DFT results

Q: What does r²SCAN+rVV10 give for a free-standing (101) film of 8 cation layers cut from polar orthorhombic (Pca21) HfO2 (polar axis c, with 1 × (OH⁻ added on the positive face and H⁺ added on the negative face) per 36 Å² cell) (remark: not checked against measurements)?
A: The effective coordination number in cation layer 7 (counted from the polarization's positive face) is 6.5 and the effective coordination number in cation layer 8 (counted from the polarization's positive face) is 5.1.

Q: What does r²SCAN+rVV10 give for a free-standing (011) film of 10 cation layers cut from polar orthorhombic (Pca21) Hf0.5Zr0.5O2 (polar axis c, Hf and Zr in alternate planes, bare) (remark: not checked against measurements; it may have no barrier to the lower form; only metastable)?
A: The effective coordination number in cation layer 7 (counted from the polarization's positive face) is 6.4, the effective coordination number in cation layer 8 (counted from the polarization's positive face) is 6.6, the effective coordination number in cation layer 9 (counted from the polarization's positive face) is 6.3 and the effective coordination number in cation layer 10 (counted from the polarization's positive face) is 5.2.

Task: estimate the r²SCAN+rVV10 result for a free-standing (011) film of 8 cation layers cut from polar orthorhombic (Pca21) ZrO2 (polar axis c, with 2 × (F⁻ added on the positive face and O replaced by F on the negative face) per 38 Å² cell) (remark: not checked against measurements; it may have no barrier to the lower form; only metastable).
Answer: effective coordination number in cation layer 7 (counted from the polarization's positive face) 6.5 and effective coordination number in cation layer 8 (counted from the polarization's positive face) 4.8

Task: estimate the r²SCAN+rVV10 result for an unsupported (0001) nanosheet of 10 cation layers taken from the wurtzite polymorph of GaN (P6_3mc) (OH⁻/H⁺ adsorbed on the positive/negative polar surface, 3 of each per 2×2 supercell of area 35 Å²) (remark: not checked against measurements).
Answer: effective coordination number in cation layer 7 (counted from the polarization's positive face) 4.0, effective coordination number in cation layer 8 (counted from the polarization's positive face) 4.0, effective coordination number in cation layer 9 (counted from the polarization's positive face) 4.0 and effective coordination number in cation layer 10 (counted from the polarization's positive face) 4.0